Calculated properties

Within DFT (r2SCAN), a neutral N vacancy in Ti7MoN8 in Amm2 (N-rich) is found to have an E_form of 1.13 eV. Within r2SCANh, Ca8HgGe15O40 in Pm is found to have a calculated band-gap energy of 2.38 eV. Within an estimate of Ce³⁺'s light (r2SCAN+U ΔSCF and a learned potential's force constants, scaled to measurement), SrLu2Ga2OS6 in P312 (remark: in a strongly distorted host) is found to have an estimated photon energy of 5d → 4f emission from trivalent cerium of 2.00 eV. Lu2PtGe6 in Cmce was studied in DFT (r2SCAN), where its G-modulus equals 61 GPa and its elastic modulus equals 153 GPa. WP6O9 in P63/mmc was studied in DFT (r2SCAN), where its G-modulus equals 92 GPa and its elastic modulus equals 225 GPa. H in an interstitial position (H(i)) in HgZnAsI in Pmma was studied in the study of a defect (r2SCAN+rVV10, against HSE06's band edges), where its ΔE_f of the defect at midgap under optimal growth conditions for its formation equals 1.15 eV. Ba6BiAl(BO3)6 in R-3 was studied in r2SCAN+rVV10, where its G-modulus equals 38 GPa and its elastic modulus equals 100 GPa. Within DFT (r2SCAN), the (110) surface of half-Heusler HfIrBi in F-43m is found to have a work function Φ of 4.03 eV.